{"compound": "SnPt2S2Se4", "space_group": "Cm", "system": "neutral Se vacancy defect (Vac(Se)) (site 1 of 4), 36-atom simulation cell, with respect to the elemental phases", "method": "rVV10", "formation energy [eV]": 1.75}
{"compound": "Cs5CuBi2", "space_group": "R-3m", "system": "neutral Cs vacancy defect (Vac(Cs)) (14-fold site), 32-atom simulation cell, with respect to the elemental phases", "method": "DFT-PBEsol", "formation energy [eV]": 0.60}
{"compound": "Ni2Ag2Cu2Al9", "space_group": "P3m1", "system": "neutral Al vacancy defect (Vac(Al)) (site 6 of 9), 45-atom simulation cell, with respect to the elemental phases", "method": "DFT-HSE06", "remark": "doubtful: it includes the strain energy of another functional's geometry", "formation energy [eV]": 1.50}
{"compound": "BaSc2Pt2", "space_group": "I4/mmm", "system": "neutral Sc on the Pt site (Sc(Pt)), 25-atom simulation cell, with respect to the elemental phases", "method": "DFT-r2SCAN", "formation energy [eV]": 4.16}
{"compound": "Ga5Al3As6Sb2", "space_group": "Pm", "system": "neutral Al on the Sb site (Al(Sb)) (next to 1 Al and 3 Ga), 32-atom simulation cell, with respect to the elemental phases", "method": "DFT-r2SCAN", "remark": "doubtful", "formation energy [eV]": 1.95}
{"compound": "TaW6Mo", "space_group": "P4/mmm", "system": "neutral Mo-on-W antisite (site 3 of 3), 32-atom cell, from the pure elements", "method": "BEEF-vdW", "remark": "doubtful: it includes the strain energy of another functional's geometry", "formation energy [eV]": -0.04}
{"compound": "Nb2Cr", "space_group": "I4/mmm", "system": "neutral Cr vacancy defect (Vac(Cr)), Cr-rich limit, 27-atom supercell", "method": "r2SCAN+rVV10", "formation energy [eV]": 1.60}
{"compound": "ScNb2Si2", "space_group": "P4/mbm", "system": "neutral Nb vacancy defect (Vac(Nb)), 30-atom simulation cell, with respect to the elemental phases", "method": "DFT-PBEsol", "formation energy [eV]": 3.69}
{"compound": "Ag2SbAlS4", "space_group": "P1", "system": "neutral Sb vacancy defect (Vac(Sb)), 32-atom simulation cell, with respect to the elemental phases", "method": "DFT-PBEsol", "formation energy [eV]": 2.24}
{"compound": "Sr2PtZn7", "space_group": "P-4m2", "system": "neutral Xe interstitial, 30-atom cell, from the pure elements", "method": "r2SCAN+SOC", "remark": "doubtful: it includes the strain energy of another functional's geometry", "formation energy [eV]": 6.42}
{"compound": "MgV2Cl6", "space_group": "C2/m", "system": "neutral Cl vacancy defect (Va(Cl)) (next to 2 Mg and 1 V), 27-atom simulation cell, with respect to the elemental phases", "method": "DFT (LDA)", "remark": "not the ground state; doubtful: it includes the strain energy of another functional's geometry", "formation energy [eV]": 4.56}
{"compound": "Ga2AlN3", "space_group": "Cc", "system": "neutral Ga vacancy defect (Vac(Ga)) (site 1 of 2), 36-atom simulation cell, with respect to the elemental phases", "method": "AM05", "remark": "doubtful: it includes the strain energy of another functional's geometry", "formation energy [eV]": 7.67}
{"compound": "TaWMo2Se8", "space_group": "Cm", "system": "neutral Mo on the Se site (Mo(Se)) (site 8 of 8), 24-atom simulation cell, with respect to the elemental phases", "method": "OFR2", "remark": "doubtful: it includes the strain energy of another functional's geometry", "formation energy [eV]": 3.91}
{"compound": "ordered W0.25Mo0.75Fe2", "space_group": "P3m1", "system": "neutral Fe vacancy defect (Vac(Fe)) (site 1 of 4), 36-atom simulation cell, with respect to the elemental phases", "method": "DFT-r2SCAN", "formation energy [eV]": 1.68}
{"compound": "Cu6Zn6In", "space_group": "C2/m", "system": "neutral Cu vacancy defect (Vac(Cu)) (site 2 of 2), 26-atom simulation cell, with respect to the elemental phases", "method": "DFT-PBEsol", "formation energy [eV]": 0.98}
{"compound": "Mo2V2S3Te5", "space_group": "P3m1", "system": "neutral Mo vacancy defect (Va(Mo)) (site 1 of 2), 36-atom simulation cell, with respect to the elemental phases", "method": "DFT-HSE06", "remark": "doubtful: it includes the strain energy of another functional's geometry", "formation energy [eV]": 4.10}
{"compound": "WCr3", "space_group": "P4/mmm", "system": "neutral B interstitial (B(i)), W-rich limit, 32-atom supercell", "method": "SevenNet-0 (machine-learned potential)", "formation energy [eV]": -0.24}
{"compound": "Sc3Pd12Sb", "space_group": "P4/mmm", "system": "neutral Sb on the Pd site (Sb(Pd)) (site 2 of 5), 32-atom simulation cell, with respect to the elemental phases", "method": "DFT-PBEsol", "formation energy [eV]": 2.09}
{"compound": "K4H3Cl", "space_group": "Cmmm", "system": "neutral K vacancy defect (Vac(K)) (next to 1 Cl and 5 H), 48-atom simulation cell, with respect to the elemental phases", "method": "DFT-r2SCAN", "formation energy [eV]": 3.46}
{"compound": "KMg4Sb3", "space_group": "P4/mmm", "system": "neutral K vacancy defect (Vac(K)), 32-atom simulation cell, with respect to the elemental phases", "method": "DFT-r2SCAN", "formation energy [eV]": 2.79}
{"compound": "ordered Cd0.5Zn0.5S", "space_group": "Pmm2", "system": "neutral Zn on the Cd site (Zn(Cd)) (site 2 of 2), 24-atom simulation cell, with respect to the elemental phases", "method": "rMS-RPBEl", "remark": "doubtful: it includes the strain energy of another functional's geometry", "formation energy [eV]": -0.41}
{"compound": "La2PtPd5", "space_group": "Pbam", "system": "neutral La on the Pd site (La(Pd)) (site 3 of 3), 32-atom simulation cell, with respect to the elemental phases", "method": "rev-vdW-DF2", "remark": "doubtful: it includes the strain energy of another functional's geometry", "formation energy [eV]": 1.16}
{"compound": "Ba3Fe2SnO9", "space_group": "P4/mmm", "system": "neutral Ba vacancy defect (Vac(Ba)) (site 2 of 2), 30-atom simulation cell, with respect to the elemental phases", "method": "DFT-HSE06", "remark": "doubtful: it includes the strain energy of another functional's geometry", "formation energy [eV]": 10.61}
{"compound": "Zn6SSe2Te3", "space_group": "Cm", "system": "neutral S on the Te site (S(Te)) (site 2 of 3), 24-atom simulation cell, with respect to the elemental phases", "method": "DFT-r2SCAN", "formation energy [eV]": -0.78}